compound; space group; case; method; result
NaLiBe2P2; P-3m1; -; hybrid DFT (HSE06); "theoretical max. energy gap near E_F 2.253 eV; theoretical gap between the highest occupied and lowest unoccupied levels 2.253 eV"
Pd3Eu; -; (111)-oriented film, roughly 7 Å in thickness, outermost Eu sites occupied by Sc; DFT (r2SCAN); magnetic moment per atom 0.54 Bohr magnetons per atom